Calculated properties

Task: estimate the PET-OMat-S (machine-learned potential) result for Ti2CoZn (space group P4/mmm) (remark: without LO-TO splitting).
Answer: highest zone-center phonon frequency 262 cm⁻¹